formula & case & theory & remark & result \\
\hline
Si(111) surface with each topmost Si atom capped by one CH$_3$ & N atom (in N2O; bonded to N and O) of reacted N2O (turned into CH3N2O (with CH3 from the slab, on Si)), 0.87 nm⁻² coverage & PBEsol ΔSCF on r²SCAN+rVV10 geometries & other products may be lower; less sure, as electrons probably drifted into a level that the hole pulls down & core-level N 1s binding energy (from the vacuum level of the adsorbate-free surface, calibrated to one measured line) 404.73 eV \\
the reaction Zr(CH2)* → Zr* + CH2* on Al-terminated D023-ZrAl3(110) & - & harmonic transition-state theory on r²SCAN+rVV10//rev-vdW-DF2 & the same calculation in rev-vdW-DF2 missed its lab check on barriers & log10 of the forward rate constant in s⁻¹ (200 °C) 3.4; log10 of the forward rate constant in s⁻¹ (300 °C) 5.1; log10 of the forward rate constant in s⁻¹ (400 °C) 6.3; log10 of the backward rate constant in s⁻¹ (300 °C, per site at unit coverages) 5.7 \\
H$_2$ on the Al/Sc-terminated (111) surface of Al$_3$Sc at an initial Cl coverage of 8.6 atoms nm⁻² & slab area 1.16 × 10⁻¹⁴ cm² per cell & optB88-vdW//rev-vdW-DF2 & the same calculation in rev-vdW-DF2 missed its lab check on clean surfaces; it binds differently on the clean surface & change in adsorption energy from the clean surface (positive if weaker) 0.19 eV \\
amorphous Si$_3$N$_4$ with NH$_2$ and NH surface densities of 4.3 and 4.3 nm⁻² & etch step (*N)3Si(OH) + H2O(g) + H2O(g) → (*N)2Si(OH)2 + *NH + H2O(g) (H2O breaking the Si-N back bond, with a second H2O as the proton's relay), site: Si, initial bonds: O 1.65 Å, N 1.74 Å, N 1.75 Å, N 1.77 Å, bond broken: 1.75 Å, cell area: 1.16 nm² & transition-state theory on r²SCAN+rVV10 & this method missed its lab check on barriers; a lower path may exist; its edge-sharing tetrahedra may be unusually reactive; one patch of a glass that a learned potential made; one site of one small amorphous model; the surface is metastable, as it has a lower form & log10 of the rate constant of crossing the barrier in s⁻¹ (from the adsorbed state, 25 °C) -35.6; log10 of the rate constant of crossing the barrier in s⁻¹ (from the adsorbed state, 250 °C) -15.9; log10 of the rate constant of crossing the barrier in s⁻¹ (from the adsorbed state, 600 °C) -5.5 \\